Simulation summary

At the GGA-PBE level, the (0 1 0) face of ZrTiO4 (zirconium titanate) (space group Pc) (14.9 Å thick layer) shows an electron affinity of 4.27 eV.